First-principles data

crystal  case  functional  remark  result
SrF2(111)  ligand transfer F* + AlCl(CH3)2 → CH3* + AlFCl(CH3), which hands CH3 to a top Sr atom (originally bonded to 7 F), 1.29 nm² cell  transition-state theory on HSE06-D3(BJ)//r2SCAN+rVV10  r2SCAN+rVV10 missed its lab check on barriers; a higher saddle may lie on the way; the products lie above the transition state  log10 of the first-order rate constant in s⁻¹ for reaction of the adsorbed reactant at 150 °C -17.1; log10 of the first-order rate constant in s⁻¹ for reaction of the adsorbed reactant at 250 °C -11.4; log10 of the first-order rate constant in s⁻¹ for reaction of the adsorbed reactant at 350 °C -7.6
MoCl4* → MoCl3* + Cl* on Mo(110) precovered with 14.3 Al/nm²  surface cell area 1.12 nm²  r2SCAN+rVV10//rev-vdW-DF2  the same calculation in rev-vdW-DF2 missed its lab check on clean surfaces' barriers; it may split as it lands; further bonds break past the saddle  energy barrier for the surface reaction from the adsorbed initial state 0.57 eV
H-covered Si(001)-2×1  band of the bend of GeH bonded to Ge and two Si (4 modes per cell) at the reacting site after the step H* + H* → H2(g) (with one atom from each of two neighbouring top atoms that aren't dimerised (GeH-H and GeH-H); each site atom also has an outer H), 2.4 nm² cell  rev-vdW-DF2  not checked against measurements; the product may have lower forms  IR intensity per cell with the field normal to the surface 0.2 km/mol
balanced reaction W(CH3)6(g) + 3 CH3OH(g) ⟶ W(s) + 6 CH4(g) + 3 HCHO(g)  -  rev-vdW-DF2  this method missed its lab check, putting depositions too far uphill  reaction energy (electronic) -3.75 eV; free energy change of the reaction at 200 °C, 1 bar of each gas -7.16 eV; free energy change of the reaction at 300 °C, 1 bar of each gas -7.79 eV; free energy change of the reaction at 400 °C, 1 bar of each gas -8.40 eV